Simulation summary

HSE06 hybrid DFT run on an O vacancy near the interface of Hf0.5Zr0.5O2/SiO2 on Si(001), 2.2 Å into the amorphous SiO2 from interface 4, the lower (001) face of Si against SiO2, at a site bonded to 2 Si (remark: one site in one model) finished: net spin magnetic moment in charge state +1 = 1 μ_B, R_min(Si-Si) across the vacancy (charge +1) = 3.13 Å, Hirshfeld spin population of the most spin-polarized atom, Si, charge state +1 = 0.63 μ_B
RPBE on rescaled PBEsol geometries run on additional O atom in a-VN, begun with parallel moments, in one cell, at the highest saddle of the easiest endless path, with nearby atoms V 1.85, V 1.94, V 1.98, V 2.13, V 2.17 Å away, without zero-point energy (remark: not checked against measurements; for H in metallic glasses such barriers are mostly above the measured ones; a learned potential made the glass) finished: Ea,perm (per atom, vs. triplet O₂ gas) = 0.24 eV
rev-vdW-DF2 run on Cl atom transfer from adsorbed SiCl₂F to the Si-terminated Mo₅Si₃(110) surface, leaving SiClF* finished: transition-state Si–Cl bond length for the bond being broken = 2.49 Å, magnitude of the imaginary vibrational wavenumber at the saddle point, slab kept rigid = 24 1/cm, net charge on the adsorbate at the saddle point (Bader partitioning) = -0.57 e, zero-point energy correction to the forward activation energy = -0.02 eV
LAK ΔSCF on r2SCAN geometries run on non-crystalline Ga₂O₃, Ga atom (neighbours O at 1.93, 1.96, 1.96, 2.01 and 2.23 Å; H at 1.64 Å; nearest metal Ga at 2.90 Å; 1.64 Å from the defect) at interstitial H (charge -1; as H on metal; nearest metals Ga at 1.6 Å, Ga at 2.0 Å, Ga at 2.7 Å, Ga at 2.9 Å and Ga at 2.9 Å) (remark: not checked against measurements; a learned potential made the glass; usually not the lowest form at this charge; without the cell's charged background, about 0.2 eV higher per unit of positive charge) finished: Ga 2p XPS binding energy shift vs. the mean over Ga atoms in the defect-free film = -0.55 eV
r2SCAN+rVV10 run on adsorbate-free GaN(112̄0), neutral Sc atom on Ga's site, A = 1.14 nm² per surface cell (remark: this method missed its lab check) finished: segregation energy E(top atomic layer) − E(atomic layer 5) = -0.69 eV, energy change on moving the solute from the fifth to the second atomic layer (negative if favourable) = -0.11 eV, ΔE_seg from the 5th to the 3rd atomic layer (negative favours segregation) = -0.03 eV, energy of the substituent in layer 4 relative to layer 5 (negative if favourable) = 0.03 eV
r2SCAN meta-GGA run on W₅Si₃ in I4/mcm, no. 140, W₅Si₃-type crystal, [001] tensile test, cell otherwise free to relax (remark: past the first instability in r2SCAN) finished: volume change at 37.5% tensile strain = 21.3 %, volume change at 40% tensile strain = 22.8 %, volume change at 42.5% tensile strain = 24.3 %, volume change at 45% tensile strain = 25.7 %
RPBE run on Pt diffusion in bulk Ru (remark: the same calculation in r2SCAN missed its lab check) finished: activation energy of diffusion, Ea, with any defect formation energy included = 4.68 eV
HSE06 on r2SCAN geometries run on a-InGaZnO (In:Ga:Zn = 1:1:4), H atom (neighbours Ga at 1.63 Å (which has 3 O), Zn at 1.80 Å (3 O); nearest O at 2.83 and 2.89 Å) at an O vacancy holding two H (charge +2; as one H on metal and a hydroxyl; the missing O was bonded to 1 In, 1 Ga and 2 Zn; nearest metals Ga at 1.9 Å, Zn at 2.0 Å, In at 2.6 Å, Ga at 3.3 Å and Zn at 3.5 Å) (remark: such values missed their lab check, which had only other elements; a learned potential made the glass; the structure isn't a minimum in HSE06) finished: ²H NMR quadrupolar coupling parameter C_Q = 0.064 MHz, EFG asymmetry parameter η = 0.46